With DD-r2SCAN, we obtain for a W atom occupying an Al lattice site in corundum (Al2O3) (spin-polarized, total moment 1 μB at charge state -2 and 0 μB at charge state -3) (remark: one charge is never the lowest (negative U); one vibration describes it poorly; a lower state was found; such barriers missed their lab check, and real ones can be far lower) an E_b,n (classical, CC diagram, q = -2 before capture) of 0.03 eV and a Marcus barrier for electron capture in charge state -2 of 0.02 eV.
With DD-r2SCAN, we obtain for a Ta atom occupying an In lattice site in zincblende InP (spin-polarized, total moment 0 μB at charge state +2 and 1 μB at charge state +1) (remark: the carrier changes its orbital on the way; from an extrapolated curve; such barriers missed their lab check, and real ones can be far lower) an E_b,n (classical, CC diagram, q = +2 before capture) of 0.93 eV.
With DD-r2SCAN, we obtain for S on O's site in HfZrO4 [Pc] (on the O site with 2 Hf + 2 Zr neighbours at a mean 2.19 Å, net spin 0 μB at charge +6 and 1 μB at charge +5) (remark: it has rearranged away from the named sites; one charge is never the lowest (negative U); an unsure charge correction; the carrier moves to other atoms on the way, and a lower barrier may exist; a lower structure may be missing; such barriers missed their lab check, and real ones can be far lower) an E_b,n (classical, CC diagram, q = +6 before capture) of 1.25 eV and a Marcus barrier for electron capture in charge state +6 of 0.09 eV.
With HISS, we obtain for a Te–O defect pair (Te_Si–O_i) in c-Si (spin-polarized, total moment 0 μB at charge state +2 and 1 μB at charge state +1) (remark: from an extrapolated curve; such barriers missed their lab check, and real ones can be far lower) an E_b,n (classical, CC diagram, q = +2 before capture) of 1.19 eV.